Calculated properties

According to ωB97X-D3(BJ), the gas-phase abstraction Al(C2H5)3 + F → Al(C2H4)(C2H5)2 + HF has a Hirshfeld charge of Al in the first product of 0.48 e, a newly formed F–H bond distance in product 2 of 0.93 Å, a MBO(F–H) for the new bond in the second product of 0.97 and a Hirshfeld partial charge q(F) in the second product of -0.22 e.